Formula	Symmetry	Method	Refractive index at long wavelengths	Electronic permittivity	Refractive index at 589 nm	Birefringence at long wavelengths	Birefringence at 589 nm	Onset of direct absorption at 1 per μm [eV]
C18H12Br5Fe2N6S6	R3, no. 146	r2SCAN+rVV10 shifted to the HSE06 gap	1.89	3.58	1.97	0.103	0.112	2.41